{"formula": "gaseous Se(SH)⁺", "case": "triplet, cation of: (sulfanyl)selenium", "xc": "ωB97X-D3(BJ)", "remark": "a ground state's spin is unsure", "Se-S internuclear distance [angstrom]": 2.093}
{"formula": "gaseous Se(SH)⁻", "case": "singlet, anion of: (sulfanyl)selenium", "xc": "ωB97X-D3(BJ)", "Se-S internuclear distance [angstrom]": 2.234}